DFT results

r2SCAN+rVV10 predicts that polar orthorhombic ZrO₂ (space group 29) with cation-site Er at 6.25% and compensating O vacancies on 1.56% of the O sublattice ((001) film, εxx = εyy = -2%, single SQS cell (Zr₃₀Er₂O₆₃)) has a mean Born effective charge of Er of 3.96 e, a mean Born effective charge of Zr of 5.35 e and a mean Born effective charge of O of -2.67 e.
r2SCAN+rVV10 predicts that polar orthorhombic Hf₀.₅Zr₀.₅O₂ (space group 29) with cation-site Er at 6.25% and compensating O vacancies on 1.56% of the O sublattice ((001) film, εxx = εyy = -2%, single SQS cell (Hf₁₅Zr₁₅Er₂O₆₃)) has a mean Born effective charge of Er of 3.94 e, a mean Born effective charge of Hf of 5.22 e, a mean Born effective charge of Zr of 5.30 e and a mean Born effective charge of O of -2.63 e.
r2SCAN+rVV10 gives tetragonal (P42/nmc) Hf0.5Zr0.5O2 with Er on 12.5% of the cation sites and compensating vacancies on 3.12% of the O sites (stress-free, one quasi-random Hf14Zr14Er4O62 cell) a mean Born effective charge of Er of 3.95 e, a mean Born effective charge of Hf of 5.23 e, a mean Born effective charge of Zr of 5.37 e and a mean Born effective charge of O of -2.65 e.